DFT results

CuAl3PN5 (P-421m) | r²SCAN | shear modulus: 124 GPa | Young's modulus: 312 GPa
Y3InN (Pm-3m) | r²SCAN | shear modulus: 70 GPa | Young's modulus: 167 GPa